Calculated properties

[r²SCAN (VASP, relaxed, spin orbit: False)] Sn substituting for Si on the film side of the interface between Si and amorphous Ti0.50Si0.50 (sample 8, site 5, coordinated by 6 Ti and 2 Si): segregation energy from the bulk = 0.457 eV, shift of the electron barrier = -0.065 eV, volume added by the dopant = 4.87 Å³
[PET-MAD (a learned potential)] Σ3 twist (110) grain boundary in Cu, second form, with its roomy atom taken out and its tight atom taken out, in a 2-fold cell: segregation energy per defect = -0.369 eV, boundary energy = 1.27 J/m², excess volume = 0.415 Å